| crystal | symmetry | system | theory | remark | result |
|---|---|---|---|---|---|
| L12 Fe3Ge | - | Be-for-Ge substitution (Be(Ge)), 1 out of 8 | PBEsol+DMFT | - | largest lasting magnetic moment of any d shell in the paramagnetic regime 1.546 μ_B; largest instantaneous d-shell moment m_inst 2.194 μ_B |
| XA-type Mn2CoGa | - | Al-for-Co substitution (Al(Co)), 1 out of 8 | PBEsol+DMFT | - | largest lasting magnetic moment of any d shell in the paramagnetic regime 2.648 μ_B; largest instantaneous d-shell moment m_inst 3.028 μ_B |
| MnAl5 | P-62m | neutral Mn vacancy, 36-atom cell | PBEsol+DMFT | - | largest lasting magnetic moment of any d shell in the paramagnetic regime 0.659 μ_B; largest instantaneous d-shell moment m_inst 2.167 μ_B |
| L12 titanium trialuminide | - | Hf-for-Ti substitution (Hf(Ti)), 1 out of 8 | PBEsol+DMFT | - | largest lasting magnetic moment of any d shell in the paramagnetic regime 0.174 μ_B; largest instantaneous d-shell moment m_inst 1.655 μ_B |
| InMnF3 | #12 | - | PBEsol+DMFT | not the ground state | largest lasting magnetic moment of any d shell in the paramagnetic regime 4.917 μ_B; largest instantaneous d-shell moment m_inst 4.925 μ_B |
| Hf6NiSe2 | #189 | - | PBEsol+DMFT | - | largest lasting magnetic moment of any d shell in the paramagnetic regime 0.081 μ_B; largest instantaneous d-shell moment m_inst 1.066 μ_B; quasiparticle mass renormalization 1.043 |
| FeIr2Zn | #123 | - | PBEsol+DMFT | - | largest lasting magnetic moment of any d shell in the paramagnetic regime 1.352 μ_B; largest instantaneous d-shell moment m_inst 2.172 μ_B |
| IrCo | P-6m2 | (11-20) surface, 5.3 Å film | PBEsol+DMFT | - | largest lasting magnetic moment of any d shell in the paramagnetic regime 1.538 μ_B; largest instantaneous d-shell moment m_inst 1.887 μ_B; quasiparticle mass renormalization 3.275 |
| CuZnF5 | #15 | Cl-for-F substitution (Cl(F)) (site 1 of 3), 1 out of 20 | PBEsol+DMFT | not the ground state | largest lasting magnetic moment of any d shell in the paramagnetic regime 1.828 μ_B; largest instantaneous d-shell moment m_inst 1.870 μ_B |
| PdV2S2Se4 | #12 | - | PBEsol+DMFT | - | largest lasting magnetic moment of any d shell in the paramagnetic regime 0.111 μ_B; largest instantaneous d-shell moment m_inst 1.784 μ_B; quasiparticle mass renormalization 1.137 |
| Co2Cu5 (100) surface | #12 | film thickness 8.2 Å | PBEsol+DMFT | - | largest lasting magnetic moment of any d shell in the paramagnetic regime 1.459 μ_B; largest instantaneous d-shell moment m_inst 1.779 μ_B; quasiparticle mass renormalization 4.117 |
| Co4Cu | - | (110) film, about 12 Å thick ({210} on the underlying cubic axes) | PBEsol+DMFT | - | largest lasting magnetic moment of any d shell in the paramagnetic regime 1.633 μ_B; largest instantaneous d-shell moment m_inst 1.874 μ_B; quasiparticle mass renormalization 3.562 |
| PdCrO4 | #109 | Mo-for-Cr substitution (Mo(Cr)), 1 out of 4 | PBEsol+DMFT | - | largest lasting magnetic moment of any d shell in the paramagnetic regime 2.792 μ_B; largest instantaneous d-shell moment m_inst 2.997 μ_B |
| Li2MnSnSe4 | #82 | Sb-for-Mn substitution (Sb(Mn)), 1 out of 4 | PBEsol+DMFT | - | largest lasting magnetic moment of any d shell in the paramagnetic regime 4.798 μ_B; largest instantaneous d-shell moment m_inst 4.819 μ_B |
| LiNb3O8 (lithium triniobate) | #14 | - | PBEsol+DMFT | - | largest lasting magnetic moment of any d shell in the paramagnetic regime 0.050 μ_B; largest instantaneous d-shell moment m_inst 1.359 μ_B |
| VSnO2 | #166 | Bi-for-Sn substitution (Bi(Sn)), 1 out of 7 | PBEsol+DMFT | - | largest lasting magnetic moment of any d shell in the paramagnetic regime 1.970 μ_B; largest instantaneous d-shell moment m_inst 2.179 μ_B |